DFT results

α-cristobalite SiO2(101) with 4.9 single silanols per nm², band of the Si-O stretch of OH bonded to Hf and Si (one mode per cell) at the reacting site before the step O-HfI3* + NH3 → O-HfI2(NH2)* + HI (earlier: HfI4 binds at O-H and loses I as HI), 1.6 nm² cell by GGA-PBEsol (remark: such values missed their lab check in r2SCAN+rVV10; less sure, as it couples to atoms that were held) => harmonic vibrational frequency 797 cm-1